{"formula": "amorphous form of Ga2O3", "case": "Ga atom (bonded to 6 O; 3.57 Å from the defect) at interstitial H (charge -1; as H on metal; nearest metals Ga at 1.6 Å, Ga at 2.0 Å, Ga at 2.7 Å, Ga at 2.8 Å and Ga at 3.2 Å)", "xc": "HSE06 on r²SCAN geometries", "remark": "such values missed their lab check; a learned potential made the glass; usually not the lowest form at this charge", "quadrupole coupling C_Q of ⁷¹Ga [MHz]": -13.9}
{"formula": "amorphous indium-gallium oxide (1:5 In:Ga)", "case": "Ga atom (bonded to 5 O; 3.52 Å from the defect) at interstitial H (charge +1; as a hydroxyl; nearest metals In at 2.4 Å, Ga at 2.5 Å, In at 2.6 Å, Ga at 3.0 Å and Ga at 3.4 Å)", "xc": "r2SCAN", "remark": "such values missed their lab check; a learned potential made the glass", "quadrupole coupling C_Q of ⁷¹Ga [MHz]": -12.3, "field-gradient asymmetry η": 0.81}
{"formula": "a-InGaZnO4 (low density, 5.53 g/cc)", "case": "Ga atom (bonded to 4 O; 3.91 Å from the defect) at an O vacancy holding one H (charge +1; as H on metal; the missing O was bonded to 2 In, 1 Ga and 1 Zn; nearest metals Ga at 1.8 Å, In at 2.2 Å, In at 2.6 Å, Zn at 3.6 Å and Zn at 3.7 Å)", "xc": "LAK on r²SCAN geometries", "remark": "such values missed their lab check; a learned potential made the glass; includes a lasting rearrangement of the glass", "quadrupole coupling C_Q of ⁷¹Ga [MHz]": 23.4}
{"formula": "non-crystalline In–Ga–Zn oxide with [In]:[Ga]:[Zn] = 2:2:1", "case": "Ga atom (bonded to 4 O; 2.34 Å from the defect) at interstitial H (charge -1; as a hydroxyl; nearest metals Ga at 2.3 Å, In at 2.7 Å, Ga at 2.9 Å, In at 2.9 Å and Ga at 2.9 Å)", "xc": "LAK on r²SCAN geometries", "remark": "such values missed their lab check; a learned potential made the glass; metals trap two of the electrons, and in HSE06 such forms are almost never as stable as charge +1", "quadrupole coupling C_Q of ⁷¹Ga [MHz]": 15.4}
{"formula": "amorphous In-Ga-Zn oxide (In:Ga:Zn = 1:2:1)", "case": "Ga atom (bonded to 4 O at 1.79 to 1.91 Å) (the higher in coupling of 2 such), defect-free, quenched sample 4", "xc": "LAK on r²SCAN geometries", "remark": "such values missed their lab check; a learned potential made the glass; the sign means little, as η is near 1", "quadrupole coupling C_Q of ⁷¹Ga [MHz]": 15.3}
{"formula": "amorphous In-Ga-Zn oxide (In:Ga:Zn = 3:2:1)", "case": "Ga atom (bonded to 4 O; 3.75 Å from the defect) at an O vacancy holding one H (charge -1; as H on metal; the missing O was bonded to 2 In and 1 Zn; nearest metals In at 2.0 Å, Zn at 2.3 Å, In at 2.5 Å, Ga at 2.8 Å and Ga at 3.4 Å)", "xc": "r2SCAN", "remark": "such values missed their lab check; a learned potential made the glass; it may ionize in a larger cell; metals trap two of the electrons, and in HSE06 such forms are almost never as stable as charge +1", "quadrupole coupling C_Q of ⁷¹Ga [MHz]": 29.1, "field-gradient asymmetry η": 0.29}
{"formula": "amorphous gallium-zinc oxide (1:2 Ga:Zn)", "case": "Ga atom (bonded to 4 O; 2.63 Å from the defect) at interstitial H (charge -1; as H on metal; nearest metals Zn at 1.7 Å, Zn at 1.7 Å, Zn at 2.6 Å, Ga at 2.6 Å and Zn at 3.4 Å)", "xc": "r2SCAN", "remark": "such values missed their lab check; a learned potential made the glass; usually not the lowest form at this charge", "quadrupole coupling C_Q of ⁷¹Ga [MHz]": -8.3, "field-gradient asymmetry η": 0.57}
{"formula": "amorphous gallium-zinc oxide (5:1 Ga:Zn)", "case": "Ga atom (bonded to 5 O; 3.90 Å from the defect) at interstitial H (charge -1; as H on metal; nearest metals Ga at 1.5 Å, Ga at 1.8 Å, Ga at 3.0 Å, Ga at 3.1 Å and Ga at 3.2 Å)", "xc": "r2SCAN", "remark": "such values missed their lab check; a learned potential made the glass; usually not the lowest form at this charge", "quadrupole coupling C_Q of ⁷¹Ga [MHz]": 13.4, "field-gradient asymmetry η": 0.57}
{"formula": "non-crystalline In–Ga–Zn oxide with [In]:[Ga]:[Zn] = 1:1:4", "case": "Ga atom (bonded to 4 O; 2.74 Å from the defect) at an O vacancy (charge +2; the missing O was bonded to 1 In, 1 Ga and 1 Zn; nearest metals In at 2.3 Å, Zn at 2.5 Å, Ga at 2.7 Å, In at 3.4 Å and In at 3.5 Å)", "xc": "LAK on r²SCAN geometries", "remark": "such values missed their lab check; a learned potential made the glass", "quadrupole coupling C_Q of ⁷¹Ga [MHz]": -19.7}
{"formula": "non-crystalline In–Ga–Zn oxide with [In]:[Ga]:[Zn] = 2:3:1", "case": "Ga atom (bonded to 4 O; 3.63 Å from the defect) at an O vacancy holding one H (charge -1; as H on metal; the missing O was bonded to 1 In and 2 Ga; nearest metals Ga at 1.6 Å, Ga at 2.2 Å, In at 2.5 Å, Ga at 2.7 Å and Ga at 3.5 Å)", "xc": "LAK on r²SCAN geometries", "remark": "such values missed their lab check; a learned potential made the glass; it may ionize in a larger cell; metals trap two of the electrons, and in HSE06 such forms are almost never as stable as charge +1", "quadrupole coupling C_Q of ⁷¹Ga [MHz]": 22.5}
{"formula": "non-crystalline In–Ga–Zn oxide with [In]:[Ga]:[Zn] = 2:1:1", "case": "Ga atom (bonded to 4 O; 2.39 Å from the defect) at interstitial H (charge -1; as a hydroxyl; nearest metals Ga at 2.3 Å, Ga at 2.4 Å, Zn at 2.6 Å, Zn at 2.6 Å and Zn at 2.6 Å)", "xc": "r2SCAN", "remark": "such values missed their lab check; a learned potential made the glass; it may ionize in a larger cell; metals trap two of the electrons, and in HSE06 such forms are almost never as stable as charge +1", "quadrupole coupling C_Q of ⁷¹Ga [MHz]": 27.3, "field-gradient asymmetry η": 0.25}